First-principles data

Task: estimate the r²SCAN+rVV10 result for BiTa2S7 (C2/m).
Answer: formation energy -0.7 eV per atom

Q: What does r²SCAN give for Nb4Ni2C (Fd-3m)?
A: The formation energy is -0.4 eV per atom.